{"compound": "zinc-blende GeSi", "space_group": "F-43m", "system": "Sn on Ge's site, ordered model, neutral, 1e20 defects/cm³", "method": "PBEsol (partly with r²SCAN force constants) + T-matrix and Boltzmann transport", "remark": "the same calculation in r2SCAN missed its lab check; the real, disordered material conducts heat much less well", "mean phonon-defect scattering rate from the mass change alone (0.5 THz) [ns⁻¹]": 0.0050, "mean phonon-defect scattering rate from the mass change alone (1 THz) [ns⁻¹]": 0.097, "mean phonon-defect scattering rate from the mass change alone (1.5 THz) [ns⁻¹]": 0.75, "mean phonon-defect scattering rate from the mass change alone (2 THz) [ns⁻¹]": 7.2, "mean phonon-defect scattering rate from the mass change alone (3 THz) [ns⁻¹]": 21, "mean phonon-defect scattering rate from the mass change alone (4 THz) [ns⁻¹]": 16}
{"compound": "electron-induced dipolar dissociation of gaseous TaF₃Cl₂ into F⁻ and TaF₂Cl₂⁺", "method": "PBE0-D3(BJ)//ωB97X-D3(BJ)", "remark": "not checked against measurements", "thermochemical threshold energy at 0 K [eV]": 9.73}
{"compound": "one Pd atom adsorbed on 4% biaxially tensile-strained free-standing pristine monolayer h-BN", "system": "at the transition state for passing through", "method": "r²SCAN+rVV10", "deformation energy of the sheet [eV]": 9.43}
{"compound": "gas-phase dissociative ionization e⁻ + GaMe2 → GaMe⁺ + CH3 + 2 e⁻", "method": "B2GP-PLYP-D3(BJ)//ωB97X-D3(BJ)", "remark": "not checked against measurements", "thermochemical threshold energy at 0 K [eV]": 9.14}
{"compound": "NbCl5 adsorbed on α-quartz SiO2(0001) with 9.7 geminal silanols per nm²", "system": "coverage 0.70 per nm², intact", "method": "ωB97M-V//r²SCAN+rVV10", "remark": "the same calculation in r2SCAN+rVV10 missed its lab check", "adsorption energy (negative if bound) [eV]": -1.00}
{"compound": "platinum dialuminide (PtAl₂)", "space_group": "Fm3̄m", "system": "nitrogen hopping between interstitial positions", "method": "PBEsol on rescaled r²SCAN geometries", "remark": "not checked against measurements; a lower, broken-up form of the interstitial isn't counted", "migration barrier for diffusion in three dimensions (without zero-point energy) [eV]": 0.47, "migration barrier for diffusion in three dimensions (with zero-point energy from r2SCAN) [eV]": 0.45}
{"compound": "amorphous HfO₂ with 6.7 OH/nm²", "system": "reaction O-[C6H11]* + HfCp(NMe2)3 → O-Hf(C5H5)(NMe2)2* + [C6H11]NMe2 (HfCp(NMe2)3 = (cyclopentadienyl)tris(dimethylamido)hafnium) at a full inhibitor layer of 3-hexyne (bound by hexyne + H* → C6H11*; 2.5 per nm²), 1.19 nm² cell", "method": "rev-vdW-DF2//r²SCAN+rVV10", "remark": "not checked against measurements; one patch of a glass that a learned potential made", "reaction energy (from the separated reactants to the adsorbed products) [eV]": -0.43}
{"compound": "O-vacancy defect near the interface of an amorphous SiO₂ film on amorphous InGaZnO₄ (model #2)", "system": "2.3 Å into the amorphous InGaZnO4 from interface 1, total charge 0, reaction: the O vacancy + H2 → 2 H on its cations", "method": "HSE06 + transition-state theory with a kT/h prefactor", "remark": "one path at one site in one model; not checked against measurements", "log10 of the zero-point-corrected forward rate per second (at 125 °C)": 2.0, "log10 of the zero-point-corrected forward rate per second (at 400 °C)": 6.7, "log10 of the zero-point-corrected reverse rate per second (at 125 °C)": -7.9, "log10 of the zero-point-corrected reverse rate per second (at 400 °C)": 0.8}
{"compound": "amorphous mixed oxide of indium, gallium and zinc in the atomic proportions 1:2:1", "system": "O atom (neighbours Ga at 1.86 Å (which has 4 O), Zn at 1.97 Å (4 O), Ga at 2.14 Å (5 O), In at 2.37 Å (6 O)), defect-free, quenched sample 3, 1 eV broadening, energy scale calibrated to ZnO's measured peak", "method": "r²SCAN with half a core hole", "remark": "not checked against measurements; a learned potential made the glass", "peak cross-section of the O K-edge absorption (1st of 3 peaks) [Mb]": 1.16, "peak cross-section of the O K-edge absorption (2nd of 3 peaks) [Mb]": 0.99, "peak cross-section of the O K-edge absorption (3rd of 3 peaks) [Mb]": 0.43}
{"compound": "Si(100)-(2×1), with one NH2 and one H on each dimer, and every NH2 on the same side of the row", "method": "r²SCAN on r²SCAN+rVV10 geometries", "electronic dielectric constant (in the middle of a thin slab, along its normal)": 11.4}
{"compound": "(213̄4) twin interface in hcp Ru", "method": "r2SCAN", "remark": "this method missed its lab check", "grain boundary energy [J/m²]": 2.017, "excess volume per area [Å]": 0.31}
{"compound": "dissociation of adsorbed SiF(CH₃)₃ into adsorbed Si(CH₃)₃ and F on Mo(110)", "method": "harmonic transition-state theory on RPBE//rev-vdW-DF2", "log10 of the backward rate constant in s⁻¹ (300 °C, per site at unit coverages)": 3.1, "log10 of the reaction probability per collision from the gas (300 °C)": -16.1}
{"compound": "(21-31) twin boundary in WC-type WC", "method": "r2SCAN", "shortest C-C distance [Å]": 2.57, "shortest C-W distance [Å]": 2.03, "shortest W-W distance [Å]": 2.74}
{"compound": "C11b Hf₂Cu", "system": "r2SCAN structure", "method": "HSE06", "ballistic conductance per area (across the (001) plane) [×10¹⁵ S/m²]": 0.327, "ballistic conductance per area (across the (100) plane) [×10¹⁵ S/m²]": 0.459, "ballistic conductance per area (across the (110) plane) [×10¹⁵ S/m²]": 0.446, "ballistic conductance per area (across the (101) plane) [×10¹⁵ S/m²]": 0.448, "ballistic conductance per area (across the (111) plane) [×10¹⁵ S/m²]": 0.444}
{"compound": "[Hg(OH)₂(H₂O)] in water", "system": "T-shaped, singlet", "method": "B3LYP-D4/C-PCM with 12 explicit outer waters", "mean bond length from Hg to hydroxide [Å]": 2.016, "mean bond length from Hg to water [Å]": 2.808, "mean number of hydrogen bonds donated to the outer waters": 4, "mean number of hydrogen bonds accepted from the outer waters": 3.5}
{"compound": "(100) facet of CoSi, Co/Si-terminated, with adsorbed CH", "system": "1.17 nm² cell", "method": "r²SCAN+rVV10//rev-vdW-DF2", "remark": "not checked against measurements; the energy of spin polarization is rev-vdW-DF2's; the slab's lower magnetic state isn't used", "mean formation energy per adsorbate (3.4 per nm², against CH4(g) and H2(g)) [eV]": 1.26}
{"compound": "native oxide of molybdenum, modeled as amorphous MoO₃ with 4.1 OH per nm²", "system": "reaction O-H* + Ru(acac)3 → O-Ru(acac)2* + Hacac (Ru(acac)3 = tris(acetylacetonato)ruthenium), 1.46 nm² cell, gas at 10 Pa", "method": "transition-state theory on rev-vdW-DF2//r²SCAN+rVV10", "remark": "this method missed its lab check on sticking probabilities; an electron probably moves on adsorption; an upper limit; from a constrained structure, not a true saddle; one patch of a glass that a learned potential made; the adsorbed molecule is an ion; with estimated vibrations", "log10 of the net rate per site in s⁻¹, ignoring competing reactions (150 °C)": -0.6, "log10 of the net rate per site in s⁻¹, ignoring competing reactions (250 °C)": -0.7, "log10 of the net rate per site in s⁻¹, ignoring competing reactions (350 °C)": -1.5, "log10 of the net rate per site in s⁻¹, ignoring competing reactions (450 °C)": -2.0}
{"compound": "gas-phase dissociative ionization e⁻ + GeHMe → GeMe⁺ + H + 2 e⁻", "method": "ωB97M-V//ωB97X-D3(BJ)", "remark": "not checked against measurements", "thermochemical threshold energy at 0 K [eV]": 9.78}
{"compound": "gas-phase dissociative ionization e⁻ + Nb(NtBu)H2 → NbH2⁺ (rearranged) + NtBu + 2 e⁻", "method": "r²SCAN-D4//ωB97X-D3(BJ)", "remark": "not checked against measurements", "thermochemical threshold energy at 0 K [eV]": 12.73}
{"compound": "polar orthorhombic (Pca21) Hf0.5Zr0.5O2 with S on 3.12% of the anion sites", "system": "stress-free, one quasi-random Hf16Zr16O62S2 cell, uniform polarization reversal with oxygen crossing the cation planes, through Pbcm", "method": "PBEsol", "remark": "the same calculation in r2SCAN+rVV10 missed its lab check; real films switch at far lower fields", "intrinsic coercive field from the path's steepest slope (forward) [MV/cm]": 12.9, "intrinsic coercive field from the path's steepest slope (backward) [MV/cm]": 12.8}
{"compound": "reaction Ru(acac)3* + H* → Ru(acac)2* + Hacac* on Al-terminated RuAl(100)", "system": "Hacac: acetylacetone (enol), acac: acetylacetonate", "method": "harmonic transition-state theory on rev-vdW-DF2", "remark": "this method missed its lab check on barriers; the path may rise further; only an estimate, as no saddle converged", "log10 of the forward rate constant in s⁻¹ (200 °C, per site at unit coverages)": 10.4, "log10 of the forward rate constant in s⁻¹ (300 °C, per site at unit coverages)": 10.7, "log10 of the forward rate constant in s⁻¹ (400 °C, per site at unit coverages)": 10.9, "log10 of the backward rate constant in s⁻¹ (300 °C, per site at unit coverages)": -25.0}
{"compound": "polar orthorhombic (Pca21) ZrO2 with Sr on 3.12% of the cation sites and compensating vacancies on 1.56% of the O sites", "system": "clamped to the polar phase's (001) plane at +3% biaxial strain, in its own lowest orientation, one quasi-random Zr31SrO63 cell", "method": "HSE06 on r²SCAN+rVV10 geometries", "remark": "not checked against measurements", "energy relative to the polar Pca21 film [meV per formula unit]": -24.7}
{"compound": "gas-phase reaction HfH(NMe2)3 → HfH(NMe2)2 + NMe2", "method": "a collision-limit estimate on PBE0-D3(BJ)", "remark": "not checked against measurements", "log10 of an upper bound on the high-pressure rate constant in s⁻¹ (200 °C)": -23.2, "log10 of an upper bound on the high-pressure rate constant in s⁻¹ (300 °C)": -15.7, "log10 of an upper bound on the high-pressure rate constant in s⁻¹ (400 °C)": -10.4}
{"compound": "gas-phase reaction InH2Et → InH2 + Et", "method": "a collision-limit estimate on CCSD(T)//PBE0-D3(BJ)", "remark": "not checked against measurements", "log10 of an upper bound on the high-pressure rate constant in s⁻¹ (200 °C)": -8.9, "log10 of an upper bound on the high-pressure rate constant in s⁻¹ (300 °C)": -4.2, "log10 of an upper bound on the high-pressure rate constant in s⁻¹ (400 °C)": -0.8}